compound, case, method, remark, result
H/Si0.5Ge0.5(100)-(2×1) at a coverage of one H on each dimer atom, "etch step H2O2(g) → H2O (near the surface, with no covalent bond to it) + O (on a further Ge and a further Si), with the surface's Ge-Si parted (the first reaction of H2O2 near the Ge-Si dimer bond of (*Ge)(*Si)(*SiH)GeH), at a site with one Ge that starts bonded to H at 1.54, Si at 2.40, Si at 2.46 and Ge at 2.44 Å, 1.22 nm² cell", r2SCAN+rVV10, one random arrangement of the alloy, "change in the cell's outward dipole (at the transition state, from the surface before the step) -0.10 e Å; Hirshfeld charge of the reacting Ge atom (at the transition state) 0.05 e; Hirshfeld charge of the reacting Si atom (at the transition state) 0.07 e; change in the cell's outward dipole (with the products adsorbed, from the surface before the step) 0.06 e Å"
"Ge(111), with one H on each top Ge atom", "etch step (*Ge)SiH2Cl + HCl(g) → *GeH + SiH2Cl2(g) (HCl breaking the last Si-Ge back bond), 1.25 nm² cell", r2SCAN+rVV10, -, "change in the cell's outward dipole (at the transition state, from the surface before the step) -0.38 e Å; Hirshfeld charge of the reacting Ge atom (at the transition state) 0.07 e; Hirshfeld charge of the reacting Si atom (at the transition state) 0.29 e; Hirshfeld charge of the reacting Cl atom (at the transition state) -0.25 e; Hirshfeld charge of the reacting H atom (at the transition state) -0.03 e; change in the cell's outward dipole (after the step, with any gaseous product gone, from the surface before the step) 0.09 e Å"
chlorine-covered α-cristobalite SiO2(101) at 4.9 Cl atoms/nm², "etch step (*O)3SiCl + Cl2(g) → (*O)2SiCl2 + *OCl (Cl2 breaking the Si-O back bond), periodic slab with a lateral area of 1.63 nm²", r2SCAN+rVV10, -, "change in the cell's outward dipole (with the products adsorbed, from the surface before the step) 0.01 e Å"
otherwise hydrogen-terminated Si(110) surface, "reaction SnH3* + H* → SnH2* + H2(g) (elimination from an adsorbed fragment; the group's H leaves with the other site's H) at two bonded surface atoms (Si-SnH3 and Si-H), periodic cell with a 1.25 nm² cross section", r2SCAN+rVV10, -, "change in the cell's outward dipole (at the transition state, from the surface before the step) 0.20 e Å; Hirshfeld charge of the reacting Si atom (at the transition state) -0.06 e; Hirshfeld charge of the reacting Sn atom (at the transition state) 0.39 e"
amorphous Si3N4 with 4.3 × 10¹⁴ F/cm² and 4.3 × 10¹⁴ NH/cm², "etch step (*N)2(*NH)SiF + HF(g) → (*N)(*NH)SiF2 + *NH (HF breaking the Si-N back bond (to *N)), at the silicon atom that originally has one 1.59 Å Si-F bond and 1.69, 1.80 and 1.84 Å Si-N bonds, losing the 1.80 Å bond, 1.16 nm² per cell", r2SCAN+rVV10, "a ligand bridges two atoms, which the equation doesn't show; its edge-sharing tetrahedra may be unusually reactive; one patch of a glass that a learned potential made; one site of one small amorphous model; the surface is metastable, as it has a lower form", "change in the cell's outward dipole (with the products adsorbed, from the surface before the step) -0.02 e Å"